| formula | space group | case | method | remark | result |
|---|---|---|---|---|---|
| YScO3 | Pnma | Cl on O's site, site 4c at 0.44 0.25 0.63 | HSE06 | further charges may be stable | transition level above valence band (+1/0) 5.66 eV; transition level below conduction band (+1/0) 0.67 eV |
| orthorhombic distrontium stannate (Sr2SnO4) | Cmce, #64 | Vac_Sr | r2SCAN with HSE06 band edges | - | transition level above valence band (-1/-2) 1.60 eV; transition level below conduction band (-1/-2) 3.00 eV |